Computed values

When hexagonal V2Be3B (space group P63/mmc) is calculated with r2SCAN meta-GGA, the mass density is 4.35 g/cc, the E_compound − E_competing phases is 105 meV/atom, the cohesive energy is 4.84 eV/atom and the density of states at the Fermi energy is 0.47 per eV per atom.
We ran HSE06 hybrid DFT on orthorhombic La2PtH4O2 (space group Fmmm) and found that its calculated band gap E_g is 2.51 eV.
We ran HSE06 hybrid DFT on orthorhombic RbNi3O6 (space group Cmcm) and found that its calculated band gap E_g is 2.28 eV.
When Mg(HF)2(BF4)2 (space group P-1) is calculated with r2SCAN+rVV10, the magnetization M is 0.00 Bohr magnetons per atom.